Compound, Symmetry, System, Theory, Result
Ba2Sr3Pd, "Immm, No. 71", -, MS-PBEl, density of states within about 0.4 eV of the Fermi energy 1.013 states/eV per atom
ordered Ta0.5Nb0.5N, "Pmma, No. 51", "superlattice, 1/1 stacking", rev-vdW-DF2, density of states within about 0.4 eV of the Fermi energy 0.192 states/eV per atom
ordered ZnSe0.5S0.5, "P-4m2, No. 115", "superlattice, 4/4 stacking", PBEsol, computed bandgap energy 1.49 eV
ordered HfAuIn0.5Ga0.5, "R3m, No. 160", "superlattice, 2/2 stacking", r2SCAN, "G_Hill 58.50 GPa; modulus of elasticity (Hill average) 152.9 GPa; ν (Hill average) 0.307; v_L (polycrystal) 4.130 km s⁻¹; speed of sound (shear waves, polycrystal) 2.180 km s⁻¹; Debye temperature from elastic constants 262.9 K"